Computed values

## Ag1 In1 Pt6 (P4/mmm, tetragonal), V_In[0], 32-atom supercell, elemental reference states
PET-MAD-S 1.6 (machine-learned potential) results
energy of formation: 2.8 eV

## Ag12InSn3 (P4/mmm), neutral Sn vacancy (site 2 of 2), 32-atom cell, from the pure elements
DFT-PBEsol results
energy of formation: 1.0 eV

## Al1 Ca1 Si1 Zn2 (I-4m2, tetragonal), V_Ca[0], 25-atom supercell, elemental reference states
hybrid DFT (HSE06) results
remark: doubtful: it includes the strain energy of another functional's geometry
energy of formation: 2.7 eV

## O3 Sn2 Zn1 (Pmn21, orthorhombic), V_Zn[0], 24-atom supercell, elemental reference states
r2SCAN+rVV10 results
energy of formation: 2.5 eV

## F3 Pd1 Tl1 (Pm-3m, cubic), V_Tl[0], 40-atom supercell, elemental reference states
DFT-PBEsol results
energy of formation: 1.4 eV

## Ag1 F6 Sn1 (P-1, triclinic), F_i[0], 32-atom supercell, elemental reference states
hybrid DFT (HSE06) results
remark: doubtful: it includes the strain energy of another functional's geometry
energy of formation: 0.8 eV

## Mg1 S5 Se1 Zn5 (P3m1, trigonal), V_Zn[0] (site 5 of 5), 36-atom supercell, elemental reference states
DFT (r2SCAN) results
energy of formation: 4.7 eV

## In7GaSe7S (Pm), neutral In vacancy (site 5 of 7), 32-atom cell, from the pure elements
SCAN+rVV10 results
remark: doubtful: it includes the strain energy of another functional's geometry
energy of formation: 2.9 eV

## RhPO5 (C2/c), neutral P interstitial, 28-atom cell, from the pure elements
SevenNet-l3i5 (machine-learned potential) results
energy of formation: -4.5 eV

## ordered Hf0.5Zr0.5N (Pmmn, orthorhombic), V_N[0], 32-atom supercell, elemental reference states
hybrid DFT (HSE06) results
remark: doubtful: it includes the strain energy of another functional's geometry
energy of formation: 3.5 eV

## CdSn2S3 (Imm2), neutral Cd interstitial, 30-atom cell, from the pure elements
r2SCAN+rVV10 results
energy of formation: 1.1 eV

## As1 Ga4 In2 N5 (P3, trigonal), In_i[0], 36-atom supercell, elemental reference states
DFT-PBEsol results
energy of formation: 7.1 eV

## C2 In1 Mg1 Ti4 (P-6m2, hexagonal), In_Mg[0], 32-atom supercell, elemental reference states
DFT (r2SCAN) results
energy of formation: -1.2 eV

## Ca1 H4 O4 P2 (C2/c, monoclinic), V_P[0], 44-atom supercell, elemental reference states
DFT (r2SCAN) results
remark: doubtful: it includes the strain energy of another functional's geometry
energy of formation: 2.5 eV

## Au1 Cu2 Ni1 Zn4 (R-3m, rhombohedral), V_Au[0], 32-atom supercell, elemental reference states
r2SCAN+rVV10 results
energy of formation: 0.8 eV

## Ba3 In2 O5 Se1 (P4/mmm, tetragonal), V_Ba[0] (12-fold site), 33-atom supercell, elemental reference states
DFT-PBEsol results
energy of formation: 7.3 eV